Simulation summary

Within PET-MAD-S 1.6+D3(BJ) (machine-learned potential), GeBiTe3 (space group P-31m) is found to have a lowest Γ-point phonon frequency excluding acoustic modes (imaginary reported as negative) of 29.45 cm⁻¹.

Within PET-MAD-S 1.6 (machine-learned potential), neutral H in an interstitial position in BaPt2As2 (barium platinum arsenide) (space group I4/mmm) (25-site supercell, all Δμ = 0 relative to the elemental phases) is found to have a formation energy E_f of -0.4 eV.

the Ba-Mg-Ag-Sn compound Ba4MgAgSn4 (space group Cm) was studied in PET-OMat-S (machine-learned potential), where its formation enthalpy equals -0.6 eV atom⁻¹.

Cr substituting for Si in high-pressure clinoenstatite (MgSiO3) (space group C2/c) (1 in 8) was studied in HSE, where its lattice parameter a equals 9.434 angstrom, its lattice constant b equals 8.868 angstrom, its cell parameter along the c axis equals 5.036 angstrom, its average bond length at the dopant site (4 nearest neighbors) equals 1.764 angstrom and its relative variation of the volume per atom equals 0.877 %.

Within r²SCAN, Pb substituting for Si in Y2RuFeSi2 (space group P-4m2) (1 in 8) is found to have an energy of substitution of 1.9 eV.

Ba2ZrTaO6 (space group Fm-3m) was studied in DFT-LDA, where its bulk modulus K equals 191 GPa.

MnFeAu4Pd3 (space group Cm) was studied in AM05 (remark: doubtful: it includes the strain energy of another functional's geometry), where its Mn2Au4Pd3–Fe2Au4Pd3 mixing energy (C2/m endmembers as reference) equals -2.649 meV per atom.

As substituting for Se (site 1 of 2) in Ga2SeS (space group Pmn21) (1 in 8) was studied in r2SCAN+D3(BJ)-ATM, where its theoretical largest gap near E_F equals 1.159 eV and its theoretical HOMO-LUMO gap equals 0.000 eV.

Within MVS, In3BP4 (space group Pmm2) is found to have a direction-averaged hole mass m_h (harmonic mean) of 0.225 m₀.

Within GGA-PBEsol, the (11-20) surface of Ga3Al2N2As3 (space group R3m) (3.7 Å film) is found to have a surface energy per unit area of 0.2 J/m².

Within DFT-LDA, the (11-20) surface of B8 MgTe (thickness t = 6.3 Å) is found to have an ionization potential (IP) of 5.6 eV.

Within HSE, a substitutional Cd impurity at the In site in InAu5Sb2 (indium gold antimonide) (space group P21/m) (site fraction 1/4) is found to have an energy of substitution of 0.1 eV.

Am4AsP3 (space group Pm-3m) was studied in HSE (remark: doubtful: it includes the strain energy of another functional's geometry), where its AmP–AmAs mixing energy (Fm-3m endmembers as reference) equals 8.124 meV per atom.

Within PET-OMat-S (machine-learned potential), a neutral Ti antisite on the Sn site in Mg-Ti-Sn compound MgTi2Sn (space group P4/mmm) (32-site supercell, all Δμ = 0 relative to the elemental phases) is found to have a formation energy E_f of 1.5 eV.

The (100) surface of Ir-Rh-In compound Ir3RhIn4 (space group I4/mmm) (thickness t = 6.9 Å) was studied in r²SCAN, where its mean distance to the closest neighbouring atom equals 2.728 angstrom, its distance between the top and bottom atomic planes of the slab equals 4.939 angstrom and its min. internuclear distance equals 2.654 angstrom.

The (100) surface of Co3Si (space group Pmmn) (7.9 Å film) was studied in PET-OMat-S (machine-learned potential), where its surface energy per unit area equals 1.9 J/m².

The (101) surface of W-Ru-Al compound WRu3Al2 (space group P4/mmm) (thickness t = 11.4 Å) was studied in TASK, where its DOS near E_F (about ±0.2 eV) equals 0.538 states/eV per atom.

The (110) surface of Sc3PdO (space group Cmcm) (12.7 Å film) was studied in GGA-PBEsol, where its DOS near E_F (about ±0.2 eV) equals 0.863 states/eV per atom.

Within GGA-PBEsol, the (101) surface of Rh-Ni-Zn compound RhNi2Zn3 (space group P4/mmm) (thickness t = 11.0 Å) is found to have a DOS near E_F (about ±0.2 eV) of 0.530 states/eV per atom.

Within HSE, the (010) surface of Cs2CaClI3 (space group Immm) (thickness t = 15.1 Å) is found to have an electron affinity (EA) of 1.5 eV.

A substitutional Cu impurity at the Ir site (site 1 of 2) in Nb-W-Ir-Co compound NbWIr3Co3 (space group Amm2) (site fraction 1/12) was studied in r²SCAN, where its DOS near E_F (about ±0.4 eV) equals 0.524 states/eV per atom, its electron spin polarization in an energy window around E_F equals -9.01 %, its total magnetic moment per cell equals 10.9 μ_B and its largest on-site spin moment equals 1.462 μ_B.

Within HSE, a substitutional Sb impurity at the Te site in Rb3TeF (space group Pm-3m) (site fraction 1/7) is found to have a theoretical largest gap near E_F of 1.991 eV, a theoretical HOMO-LUMO gap of 0.000 eV, a total magnetic moment per cell of 1 μ_B and a largest on-site spin moment of 0.722 μ_B.

LaYTa2O8 (lanthanum yttrium tantalum oxide) (space group C2) was studied in SOGGA11, where its volume equals 13 Å3/atom.

SrCuGe (strontium copper germanide) (space group P4/nmm) was studied in r²SCAN, where its DOS near E_F (about ±0.4 eV) equals 0.485 states/eV per atom.